rev-vdW-DF2 predicts that Pb substituting for Sr (site 2 of 2) in Sr5Cu2O8 (space group I4/mmm) (1 in 15) has a theoretical electronic gap between occupied and empty levels of 0.174 eV.
optPBE-vdW gives a Te atom occupying an In lattice site in wurtzite indium antimonide (with 12.5% tellurium) a theoretical electronic gap between occupied and empty levels of 0.000 eV.
r2SCAN+D3(BJ)-ATM predicts that a Ge atom occupying a Sb lattice site (next to 1 Ga and 3 In) in ordered In<sub>0.25</sub>Ga<sub>0.75</sub>As<sub>0.625</sub>Sb<sub>0.375</sub> (space group P3m1) (1 of 9 replaced) has a theoretical electronic gap between occupied and empty levels of 0.000 eV.
r2SCAN+rVV10 predicts that a W atom occupying a Mo lattice site (site 1 of 3) in ordered MoS<sub>0.5</sub>Te<sub>1.5</sub> (space group P-6m2) (1 of 12 replaced) has a theoretical electronic gap between occupied and empty levels of 0.000 eV.
N12 predicts that an O atom occupying a F lattice site in elpasolite CuKCs<sub>2</sub>F<sub>6</sub> (1 of 24 replaced) has a theoretical electronic gap between occupied and empty levels of 0.000 eV.
HSE06 hybrid DFT predicts that Ti<sub>3</sub>Tl<sub>3</sub>Cs<sub>6</sub>Br<sub>16</sub>Cl<sub>2</sub> (space group I4mm) (dopants on mutually distant sites) has a theoretical electronic gap between occupied and empty levels of 2.663 eV, a total spin magnetic moment of the cell of 3 μB and a maximum local spin moment of 0.912 μB.
DFT (PBEsol) gives a N atom occupying a S lattice site (site 1 of 3) in SnPb<sub>5</sub>S<sub>3</sub>Se<sub>3</sub> (space group Pmm2) (1 of 12 replaced) a theoretical electronic gap between occupied and empty levels of 0.000 eV.
LAK gives a neutral O monovacancy (site 2 of 2) in ordered Ba<sub>0.5</sub>Sr<sub>0.5</sub>WO<sub>4</sub> (space group I-4m2) (calculated in a cell of 36 atoms) a theoretical electronic gap between occupied and empty levels of 2.351 eV.
rVV10 predicts that a neutral S monovacancy in Sb<sub>4</sub>Te<sub>2</sub>S (space group R-3m) (calculated in a cell of 28 atoms) has a theoretical electronic gap between occupied and empty levels of 0.000 eV.
HSE06 hybrid DFT gives a S atom occupying a Cl lattice site in SrO<sub>6</sub>Cl<sub>2</sub> (space group Fdd2) (1 of 8 replaced) a theoretical electronic gap between occupied and empty levels of 3.175 eV, a total spin magnetic moment of the cell of 1 μB and a maximum local spin moment of 0.240 μB.
HISS predicts that a Cu atom occupying an Ag lattice site in AgSe<sub>2</sub>O<sub>5</sub> (space group P-1) (1 of 4 replaced) has a theoretical electronic gap between occupied and empty levels of 2.292 eV, a total spin magnetic moment of the cell of 0.000 μB and a maximum local spin moment of 0.779 μB.
HSE06 hybrid DFT predicts that a Ni atom occupying a Ta lattice site in TaTe<sub>4</sub> (tantalum tetratelluride) (space group C2/c) (1 of 6 replaced) has a theoretical electronic gap between occupied and empty levels of 0.000 eV.
DFT (PBEsol) gives a Ga atom occupying an In lattice site (site 1 of 3) in AlIn<sub>6</sub>Sb<sub>7</sub> (space group I-4m2) (1 of 12 replaced) (remark: doubtful: it relaxed to a cell whose proportions differ from the given one's by over 8%) a theoretical electronic gap between occupied and empty levels of 0.000 eV.
HSE06 hybrid DFT predicts that Ga substituting for Sn (site 2 of 4) in Sn2Si2Ge3 (space group Cm) (1 in 12) has a theoretical electronic gap between occupied and empty levels of 0.000 eV.
DD-RSH-CAM gives a Na atom occupying a Si lattice site in zircon-type ZrSiO<sub>4</sub> (1 of 6 replaced) a theoretical electronic gap between occupied and empty levels of 0.000 eV, a total spin magnetic moment of the cell of 3 μB and a maximum local spin moment of 1.009 μB.
r2SCAN0 predicts that a neutral O monovacancy (2-fold site) in Ta<sub>2</sub>Sr<sub>3</sub>O<sub>8</sub> (space group R-3m) (calculated in a cell of 52 atoms) has a theoretical electronic gap between occupied and empty levels of 3.962 eV.
HSE06 hybrid DFT predicts that a neutral In-on-Y antisite in ZrIn<sub>3</sub>Y<sub>3</sub>Te<sub>8</sub> (space group R-3m) (calculated in a cell of 30 atoms) has a theoretical electronic gap between occupied and empty levels of 0.000 eV.
DFT-LDA predicts that a neutral interstitial Cu atom in tetragonal Na<sub>2</sub>MnSnSe<sub>4</sub> (space group P-4) (32-atom host supercell) has a theoretical electronic gap between occupied and empty levels of 0.000 eV.
DFT-LDA gives a neutral interstitial Cu atom in LaPO<sub>4</sub> (lanthanum phosphate) (space group P6<sub>2</sub>22) (calculated in a cell of 36 atoms) a theoretical electronic gap between occupied and empty levels of 0.378 eV.
DFT (PBEsol) gives an As atom occupying an O lattice site (next to 2 Ge and 1 Si) in ordered Ge<sub>0.5</sub>Si<sub>0.5</sub>O<sub>2</sub> (space group Cmmm) (1 of 32 replaced) a theoretical electronic gap between occupied and empty levels of 0.584 eV.
DFT-LDA predicts that a Pb atom occupying a Sn lattice site (next to 4 Ge) in Sn<sub>2</sub>Ge<sub>9</sub>Si (space group Cm) (1 of 4 replaced) has a theoretical electronic gap between occupied and empty levels of 0.000 eV.
SCAN+rVV10 predicts that Si substituting for Se (site 2 of 2) in gamma-InSe (space group R3m) (1 in 14) has a theoretical electronic gap between occupied and empty levels of 0.196 eV.
TM gives a neutral Ga interstitial in Ga3AlPAs3 (space group Pc) (32-atom cell) a theoretical electronic gap between occupied and empty levels of 0.000 eV.
rev-vdW-DF2 gives As substituting for Te (site 3 of 3) in W2Mo2S5Te3 (space group P3m1) (1 in 9) a theoretical electronic gap between occupied and empty levels of 0.000 eV.
HLE17 predicts that a Rh atom occupying a Si lattice site in wurtzite silicon carbide (1 of 36 replaced) has a theoretical electronic gap between occupied and empty levels of 0.000 eV.
r2SCAN+rVV10 predicts that a Ti atom occupying a Fe lattice site in epsilon-iron monosilicide (space group P2<sub>1</sub>3) (with 25% titanium) has a theoretical electronic gap between occupied and empty levels of 0.000 eV.
HSE06 hybrid DFT predicts that a neutral Mo vacancy in CsFeMo2O8 (space group P-3m1) (36-atom cell) (remark: not the ground state) has a theoretical electronic gap between occupied and empty levels of 2.922 eV, a total spin magnetic moment of the cell of 15 μB and a maximum local spin moment of 4.133 μB.
HSE06 hybrid DFT gives an Al atom occupying a Ge lattice site (site 2 of 4) in ordered Sn<sub>0.3125</sub>Ge<sub>0.25</sub>Si<sub>0.4375</sub> (space group Pm) (with 25% aluminum) a theoretical electronic gap between occupied and empty levels of 0.000 eV.
DD-RSH-CAM gives Au substituting for Si (site 2 of 2) in SiO2 (space group P212121) (1 in 16) a theoretical electronic gap between occupied and empty levels of 4.408 eV, a total spin magnetic moment of the cell of 1 μB and a maximum local spin moment of 0.734 μB.
r2SCAN+rVV10 predicts that Ag substituting for Pd in L12 Pd3Sn (space group Pm-3m) (1 in 24) has a theoretical electronic gap between occupied and empty levels of 0.000 eV.
PBEsol+D3(BJ) gives Cl substituting for Si in Mg2Si (space group Fm-3m) (1 in 16) a theoretical electronic gap between occupied and empty levels of 0.000 eV.
DFT-LDA gives an Ir atom occupying a Zn lattice site in stannite ZnCu<sub>2</sub>SiTe<sub>4</sub> (space group I-42m) (1 of 4 replaced) a theoretical electronic gap between occupied and empty levels of 0.000 eV.